r2SCAN+rVV10 run on adsorbate-free Si(001)-(2×1), reaction GeH3C4H9(g) → GeH2C4H9* + H* (dissociative adsorption) at the two atoms of one dimer (bare Si and bare Si), surface cell area 2.36 nm² finished: bond distance of the new Ge-Si bond in the product state = 2.38 Å, bond distance of the new H-Si bond in the product state = 1.49 Å